Q: What does PBEsol ΔSCF on r2SCAN+rVV10 geometries give for a Cl atom (in Cl5Si2; bonded to Si, and to Hf of the surface; one of 2 alike) of reacted Si2Cl6 (split into Cl5Si2 (on Hf and O) and Cl (on Hf)) on hydroxylated monoclinic HfO2(-111) surface (2.3 terminal OH/nm², 2.3 bridging OH/nm²) (coverage = 0.76/nm2) (remark: its lab check passed, but had no case like this; other products may be lower)?
A: The Cl 2p3/2 binding energy (referenced to the vacuum level of the adsorbate-free surface, calibrated to one measured line) is 204.80 eV.

Task: estimate the harmonic transition-state theory on r2SCAN+rVV10//rev-vdW-DF2 result for surface decomposition of Ru(CH2CHCHCH2)* to Ru* + CH2CHCHCH2* over Ru(10-11) (remark: the same calculation in rev-vdW-DF2 missed its lab check on barriers).
Answer: log10 of the rate constant of the forward reaction in s⁻¹ at 200 °C 9.4, log10 of the rate constant of the forward reaction in s⁻¹ at 300 °C 9.9, log10 of the rate constant of the forward reaction in s⁻¹ at 400 °C 10.3 and common logarithm of the rate constant of the back reaction in s⁻¹ per site, at 300 °C and unit coverages 8.1

Task: estimate the r2SCAN+rVV10 result for the reaction SiH3(g) + H* → SiH4(g) (abstraction by a radical) at a surface Si atom at a step's edge on 4H-SiC(000-1) with bilayer steps and an adsorbed H layer (A = 2.62 nm² per surface cell).
Answer: ZPE contribution to the surface reaction barrier E_a, referenced to the adsorbed reactant -0.09 eV, ZPE correction to the transition state energy, referenced to the separated reactants -0.08 eV, ZPE(adsorbed state before reaction) − ZPE(separated reactants) 0.01 eV and zero-point vibrational energy (ZPVE) correction to the reaction energy between separated reactants and separated products 0.03 eV

Q: What does r2SCAN+rVV10 give for (0001)-oriented wurtzite Ga0.67Sc0.33N between short-circuited nitrogen-terminated TiN(111) electrodes (monodomain ordered-alloy ferroelectric (zigzag minority-cation chains) 8 cation layers thick, B1 TiN constrained to its in-plane lattice, abrupt interfaces) (remark: this method missed its lab check; includes any change in the interface's bonding)?
A: The change in electron barrier height on polarisation reversal (pointing away from the electrode minus towards it) is 0.61 eV, the electron barrier change ΔΦ_n upon switching, scaled to the thick-film limit (polarization away from the electrode minus toward it) is 0.64 eV and the effective electrode screening length (λ_eff) is 0.025 angstrom.

Task: estimate the r2SCAN+rVV10 result for the reaction [I]* + Hf(NMe2)4 → NMe2* + [I]Hf(NMe2)3 (Hf(NMe2)4 = tetrakis(dimethylamido)hafnium) at a full inhibitor layer of iodoethane (bound by EtI → C2H4* + I* + ½ H2; 2.7 per nm²) on clean tungsten (110) surface (A = 1.48 nm² per cell) (remark: an unconfirmed saddle).
Answer: net Bader charge of the reacting W atom at the TS 0.24 e, net Bader charge of the reacting I atom at the TS -0.47 e, net Bader charge of the reacting Hf atom at the TS 2.37 e and net Bader charge of the reacting N atom at the TS -1.16 e

Task: estimate the r2SCAN+rVV10 result for an inhibitor layer of butanal (bound by butanal → C4H8O*) on amorphous MoO3, OH coverage 4.1 nm⁻² (native MoOx model) (in-plane cell area 1.46 nm², areal density of 0.7 molecules/nm²) (remark: one patch of a glass that a learned potential made; some protons have moved; this layer may not form).
Answer: fractional surface coverage by the molecules' van der Waals spheres 0.18, diameter of the largest pinhole in the layer 9.2 angstrom and mean z_top of the molecules above the surface 4.7 angstrom

Task: estimate the DFT-r2SCAN result for 0.781 at.% In-substituted Ge (Fd-3m, impurity density 3.4×10²⁰ cm⁻³) (periodic arrangement of neutral dopant atoms, undoped bulk r2SCAN cell dimensions, without spin-orbit coupling, E_CBM evaluated at L) (remark: not checked against measurements).
Answer: energy separation of the Γ valley from the lowest conduction band minimum in the undoped crystal -0.062 eV, Γ-valley energy relative to the conduction band edge (doped minus undoped) 0.003 eV, energy of the Δ valley (0.81 of the way from Γ to X) above the conduction band minimum in the undoped host 0.346 eV and change with doping in the height above the conduction band edge of the valley lying 0.81 of the way from Γ to X -0.003 eV

Task: estimate the harmonic transition-state theory on rev-vdW-DF2 result for Ta(CH3)Cl4* + H* → TaCl4* + CH4* on Al-terminated Al3Ta(110) (remark: this method missed its lab check on barriers; the program warned about an electronic state).
Answer: common logarithm of the rate constant of the back reaction in s⁻¹ per site, at 300 °C and unit coverages -5.2

Task: estimate the optB86b-vdW on r2SCAN geometries result for Cu on Si's site in NiSi (Pnma) (rich limits set by the pure elements or spontaneous vacancies, ignoring other compounds) (remark: not checked against measurements).
Answer: Cu impurity formation energy in the Ni-rich limit, referenced to bulk Cu 0.02 eV and Cu impurity formation energy in the Si-rich limit, referenced to bulk Cu 1.00 eV

Task: estimate the rev-vdW-DF2 result for an ordered monolayer of the phosphonic acid C8H19O3P (R-PO(OH)2 → RPO3H* + ½ H2, R = octyl) on bare Cu(100) substrate (molecular coverage 4.51 nm⁻², 2 per periodic cell).
Answer: total number of gauche linkages in the tails 0 per cell, average number of molecule–surface bonds 2.5 per molecule and average O–Cu bond length (molecule–surface) 2.05 angstrom

Q: What does DFT-r2SCAN give for a F interstitial (F_i) in Al3 Nb1 (No. 139) (ground-state configuration, F adjacent to 2 Al and 1 Nb) (remark: rough, from a coarse k-mesh)?
A: The trace of the relaxation volume tensor is 12.2 Å^3.

Task: estimate the RPBE//rev-vdW-DF2 result for the reaction SiHCl3* → SiHCl2* + Cl* on Si-terminated C49-TiSi2(021) (axes a < c < b) (remark: a lower path, on which other bonds change too, may exist; the saddle is mainly another motion than the bond's breaking; further bonds break past the saddle; the reactant is unbound in this method, so this means little).
Answer: intrinsic activation energy of the surface step, from the adsorbed reactant 0.85 eV